Simulation summary

(30-32) twin GB in TaN (WC prototype) by LDA + Landauer transport (remark: the same calculation in r2SCAN missed its lab check on pure metals' clean boundaries; a lower structure may exist; sensitive to the cell, as the crystal has few channels; its magnetic state is unsure) -> spin-up areal resistance 177 fΩ m², spin-down resistance-area product 177 fΩ m²
gas-phase reaction SiMe3(NHSiMe3) + H2O → SiMe2(NHSiMe3)(OH) + CH4 by CCSD(T)//PBE0-D3(BJ) -> enthalpy change of the reaction at 298 K -112.6 kJ/mol
clean (111) surface of copper, Al atom (bonded to 3 Br, and to 3 Cu of the surface) of intact adsorbed AlBr3, surface concentration Γ = 1.14 nm⁻² by r²SCAN ΔSCF on r²SCAN+rVV10 geometries (remark: its lab check passed, but had no case like this; its calibration, in a metal, may not carry over) -> Al 2p3/2 BE (vs. EF, one-point calibration to experiment) 73.96 eV
Pt in Fm-3m, Ir substituting for Pt at the (111) coherent twin boundary by DFT (r2SCAN) (remark: this method missed its lab check) -> change in fault energy per 1% of sites, estimated for a dilute random solid solution -0.2 mJ/m²
reactant complex of the gas-phase reaction Al(CH3CH(CH3)O)(CH3)2 + Si(NH2)4 → Al(NHSi(NH2)3)(CH3CH(CH3)O)(CH3) + CH4, singlet; second reactant: a molecular model of an amino group; surface modeled: silicon nitride by ωB97X-D3(BJ) -> H-C bond distance (bond that forms during the reaction) 3.17 Å, H-C MBO (bond formed on reaction) 0.00
Ni substituting for S in free-standing monolayer 2H-MoS2 by hybrid DFT (HSE06) (remark: the spin is unsure; may be a broken-symmetry spin state; such sites, shapes and spins missed their lab check) -> net spin magnetic moment (q = -1) 1 μB
SiH3OH adsorbed on Si-terminated tetragonal WSi2(112) by detailed balance with unit sticking on optB88-vdW//rev-vdW-DF2 (remark: the same calculation in rev-vdW-DF2 missed its lab check on binding energies) -> common logarithm of the desorption rate coefficient k_des in s⁻¹ at 200 °C 10.6, common logarithm of the desorption rate coefficient k_des in s⁻¹ at 300 °C 11.5, common logarithm of the desorption rate coefficient k_des in s⁻¹ at 400 °C 12.1
wurtzite AlN, carbon-on-aluminum substitution (C_Al), charge 0, spin 1/2, about Cs symmetry, nucleus: Al with 4 N at 1.87 to 1.94 Å, 2.62 Å from the atom with the most spin, mean of 2 alike by DD-PBE0 on HSE06 geometries (remark: the isotropic part lacks core polarization) -> ²⁷Al Fermi contact coupling A_iso 38.9 MHz, axial hyperfine coupling constant b of ²⁷Al with A∥ = a + 2b 2.27 MHz
Si at a Σ = 7 (321)[-111] symmetric tilt boundary in BCC Mo, one impurity atom per 0.93 nm² by DFT-PBEsol (remark: the same calculation in r2SCAN missed its lab check) -> lowest segregation energy, referenced to a substitutional site in bulk Mo (negative values favour segregation) -0.92 eV
wurtzite AlN with 16.7% B on the cation sublattice, (0001) thin film under -3% biaxial strain, one quasirandom Al40B8N48 supercell by DFT (LDA) (remark: the same calculation in r2SCAN+rVV10 missed its lab check; linear only in small strains; functionals disagree widely) -> thickness-extensional coupling factor squared, k_t² 0.1 %
A15 AlNb3, at the r2SCAN equilibrium geometry by r²SCAN + SOC (remark: the lattice has imaginary phonons at 295 K in one or more functionals) -> Fermi velocity averaged over the Fermi surface 2.91 ×10⁵ m/s
an isolated pair of neutral Sc and Nb atoms, lowest electronic state found, head-on collision, by centre-of-mass energy by scalar-relativistic r²SCAN (remark: not checked against measurements) -> apsis of the collision at 1 eV 1.709 Å, apsis of the collision at 3 eV 1.625 Å, apsis of the collision at 10 eV 1.475 Å, apsis of the collision at 30 eV 1.284 Å, apsis of the collision at 100 eV 1.033 Å, apsis of the collision at 300 eV 0.806 Å
D022 Ni3V, at the r2SCAN equilibrium geometry by DFT-PBEsol -> ballistic-limit conductance per cross-sectional area, current crossing the (001) plane 0.645 ×10¹⁵ S/m², ballistic-limit conductance per cross-sectional area, current crossing the (100) plane 0.613 ×10¹⁵ S/m², ballistic-limit conductance per cross-sectional area, current crossing the (110) plane 0.651 ×10¹⁵ S/m², ballistic-limit conductance per cross-sectional area, current crossing the (101) plane 0.615 ×10¹⁵ S/m², ballistic-limit conductance per cross-sectional area, current crossing the (111) plane 0.651 ×10¹⁵ S/m²
amorphous Ga2O3 (a-Ga2O3), O atom (bonded to 4 Ga at 1.83 to 2.24 Å), quenched sample no. 3, free of defects by r²SCAN with semicore states (remark: such values missed their lab check; a learned potential made the glass) -> ¹⁷O quadrupole coupling constant (C_Q) -4.22 MHz
low-density a-InGaZnO4 model with ρ = 5.53 g·cm⁻³, H atom (of a hydroxyl; nearest O at 0.971 and 2.37 Å; its O has Zn at 2.19 Å (which has 4 O), In at 2.20 Å (5 O), In at 2.28 Å (6 O)) at an O vacancy holding two H (charge +2; as one H on metal and a hydroxyl; the missing O was bonded to 1 In and 2 Ga; nearest metals Ga at 1.7 Å, In at 2.2 Å, Ga at 2.5 Å, Zn at 3.0 Å and Ga at 3.5 Å) by DFT (r2SCAN) (remark: such values missed their lab check, which had only other elements; a learned potential made the glass) -> nuclear quadrupole coupling constant C_Q of ²H 0.287 MHz, quadrupolar asymmetry parameter ηQ 0.04
hydrogen-passivated silicon (110) surface outside the reaction site, reaction Ge2H6(g) → GeH3* + GeH3* (dissociative adsorption) at two bonded surface atoms (bare Ge and bare Ge), surface cell area 1.25 nm² by r²SCAN+rVV10 -> Ge-Ge distance at the transition state (a bond that the reaction forms, shorter of two) 2.69 Å, Ge-Ge distance at the transition state (a bond that the reaction forms, longer of two) 2.77 Å, TS bond length of the Ge–Ge bond that is cleaved 2.64 Å, lower bound on ν_imag at the transition state 152 cm^-1
the reaction Ru(acac)3* → Ru(acac)2* + acac* on Ru(0001) precovered with 1.3 acac per nm², 1.59 nm² cell, acac: acetylacetonate by RPBE//rev-vdW-DF2 (remark: the barrier may be too high, as the path starts above the reactants' lowest state; any barrier to entering the layer is left out; DFT didn't follow the whole path) -> transition-state energy referenced to the vapor-phase reactant 3.00 eV
gaseous ZnHCl, name: chlorohydridozinc by binary-encounter-Bethe (BEB) theory on Hartree-Fock orbitals with an ωB97M-V threshold (remark: not checked against measurements) -> electron-impact ionization rate constant (Maxwellian EEDF, Te = 2 eV) 1.4e-16 m³/s, electron-impact ionization rate constant (Maxwellian EEDF, Te = 3 eV) 1.3e-15 m³/s, electron-impact ionization rate constant (Maxwellian EEDF, Te = 5 eV) 9.1e-15 m³/s, electron-impact ionization rate constant (Maxwellian EEDF, Te = 10 eV) 4.7e-14 m³/s
the second transition state in the aqueous oxidation of the Si-Ge bond of SiH-Ge at a corner of a ten-atom cage cut from silicon and capped with H, as on a (111) face, with Si elsewhere (a cluster model of SiGe) by HO2⁻, 3 further explicit waters, etchant at 1 mol/L, multistep oxidation; at this point: Ge-O forms, Si-Ge breaks and O-O breaks by B3LYP-D4/C-PCM -> Si–Ge_LG distance (LG: leaving group) 2.870 Å, modulus of the imaginary frequency ωi 441 cm^-1
[In(OH)4]- (solvent: water), singlet, tetrahedral structure by ωB97M-V/SMD//B3LYP-D4 with no outer waters -> IAO charge on In 1.60 e, mean partial charge per coordinated hydroxide in the intrinsic atomic orbital basis -0.65 e, IAO charge on the most positive H 0.378 e
amorphous Ga-Zn-O with Ga:Zn = 2:1, O atom (neighbours Ga at 1.90 Å (which has 4 O), Ga at 1.91 Å (3 O), Ga at 1.94 Å (4 O); 2.68 Å from the defect) at an O vacancy holding one H (charge 0; as H on metal; the missing O was bonded to 2 Ga and 1 Zn; nearest metals Zn at 1.9 Å, Ga at 2.0 Å, Ga at 2.5 Å, Ga at 2.7 Å and Ga at 3.2 Å) by DFT (r2SCAN) (remark: not checked against measurements; a learned potential made the glass; this form is never the stable one in HSE06) -> isotropic hyperfine interaction constant of the ¹⁷O nucleus -72.0 MHz, ¹⁷O hyperfine principal value (smallest in magnitude) -58.0 MHz, ¹⁷O HFC tensor principal value of intermediate magnitude -58.0 MHz, largest-magnitude principal component of the oxygen-17 hyperfine interaction -101 MHz
polar orthorhombic HfO2 (space group 29) with cation-site Yb at 6.25% and compensating O vacancies on 1.56% of the O sublattice, at zero stress, one Hf30Yb2O63 SQS realization, spatially uniform switching, roles of polar and spacer layers exchanged by r²SCAN+rVV10 (remark: another path to the same state is lower; 4f levels left out) -> saddle-point volume per cation site 35.50 Å3, calculated energy gap (at the transition state) 4.03 eV
MoH2(cyclo[CCHCHCHCH])Cp adsorbed on Si-terminated hexagonal MoSi2(10-11) by r²SCAN+rVV10//rev-vdW-DF2 (remark: the same calculation in rev-vdW-DF2 missed its lab check) -> formation energy E_f with respect to solid molybdenum and gaseous CH4 and H2 10.67 eV
anatase TiO2 supercell of 8 formula units with 1 N and 1 F substituting for O, lowest arrangement found, stress-free, space group Cmm2 by DD-PBE0 on r²SCAN+rVV10 geometries (remark: not checked against measurements) -> calculated energy gap 2.72 eV